Computed values

- H3PO4-assisted hydrolysis of the Si–N bond in the silicon nitride cluster model SiF3-N(SiH3)2 in aqueous solution, 3 further explicit waters, etchant at 1 mol/L, associative path: ωB97M-V/C-PCM//B3LYP-D4 (remark: this method missed its lab check; the change with temperature is unreliable; a lower path may exist; ωB97M-V's Si-N barriers are far below those from measured etch rates) log10 of the per-bond transition state theory rate in s⁻¹ at 80 °C in 1 M etchant 4.2, log10 of the per-bond transition state theory rate in s⁻¹ at 160 °C in 1 M etchant 3.6
- aqueous cleavage of the Si-H bond of Si(OSiH3)2(SiH3)-H (a cluster model of silicon's native oxide) by water, 3 further explicit waters, in pure water, associative path: LC-ωPBE-D3(BJ)/SMD//B3LYP-D4 (remark: this method missed its lab check; the change with temperature is unreliable) lg(k/s⁻¹) per bond from Eyring theory in pure H2O at 80 °C -2.8, lg(k/s⁻¹) per bond from Eyring theory in pure H2O at 160 °C -1.7
- Ge-H scission by HF (aq., Ge(SiH3)(OH)2-H cluster for SiGe), 3 further explicit waters, etchant at 1 mol/L, direct path with no adduct: LC-ωPBE-D3(BJ)/SMD//B3LYP-D4 (remark: this method missed its lab check; the change with temperature is unreliable; a lower path may exist; ωB97M-V's barriers for Ge and SiGe are far above those from measured etch rates) log10 of the per-bond transition state theory rate in s⁻¹ at 80 °C in 1 M etchant -6.5
- aqueous cleavage of the Si-N bond of Si(SiH3)(NH2)2-NHSiH3 (a cluster model of silicon-rich nitride) by water (helped by H3PO4), 3 further explicit waters, etchant at 1 mol/L, associative path: r2SCAN-D4/SMD//B3LYP-D4 (remark: this method missed its lab check; the change with temperature is unreliable; probably overstates the barrier, as another protonated group would leave first; ωB97M-V's Si-N barriers are far below those from measured etch rates) log10 of the per-bond transition state theory rate in s⁻¹ at 80 °C in 1 M etchant 5.8, log10 of the per-bond transition state theory rate in s⁻¹ at 160 °C in 1 M etchant 6.6
- aqueous Al(OH)2(H2O)-OAl(OH)2(H2O) + HCl reaction (Al–O cleavage, Al2O3 cluster model), 3 further explicit waters, etchant at 1 mol/L, its parts already together, a path on which the metal first binds the new group: ωB97M-V/C-PCM//B3LYP-D4 (remark: this method missed its lab check; the change with temperature is unreliable; the metal has fewer neighbors than in many solids, so may react far more easily than its film; the metal may hold too few waters; ωB97M-V's barriers on metals are below measured ones; forms with a further bridge, which can be much lower, were left out) log10 of the pseudo-first-order Eyring rate constant per bond in s⁻¹ at 80 °C and 1 mol/L preassociated etchant 3.8
- aqueous Si-Si bond oxidation reaction SiH(SiH3)2-SiH3 + HOCl (cluster model of silicon), 3 further explicit waters, etchant at 1 mol/L, one-step oxidation: DLPNO-CCSD(T)/CBS//B3LYP-D4 plus ωB97M-V/SMD solvation (remark: this method missed its lab check; the change with temperature is unreliable) log10 of the per-bond transition state theory rate in s⁻¹ at 80 °C in 1 M etchant -5.3
- the aqueous oxidation of the Ge-Ge bond of GeF3-GeH3 (a cluster model of germanium) by H2O2, 3 further explicit waters, etchant at 1 mol/L, multistep oxidation: ωB97M-V/C-PCM//B3LYP-D4 (remark: this method missed its lab check; the change with temperature is unreliable; B3LYP-D4 and ωB97M-V disagree, so the saddle may be misplaced; ωB97M-V's barriers for Ge and SiGe are far above those from measured etch rates) log10 of the per-bond transition state theory rate in s⁻¹ at 80 °C in 1 M etchant -0.8
- Al–O bond cleavage in AlF2(H2O)-OAl(OH)2(H2O) (a cluster model of Al2O3) by H2O2 in aqueous solution with the reagent's O–O bond left intact, 3 further explicit waters, etchant at 1 mol/L, a path on which the metal first binds the new group: ωB97M-V/C-PCM//B3LYP-D4 (remark: this method missed its lab check; the change with temperature is unreliable; the metal has fewer neighbors than in many solids, so may react far more easily than its film; the metal may hold too few waters; ωB97M-V's barriers on metals are below measured ones; forms with a further bridge, which can be much lower, were left out) log10 of the per-bond transition state theory rate in s⁻¹ at 80 °C in 1 M etchant 4.6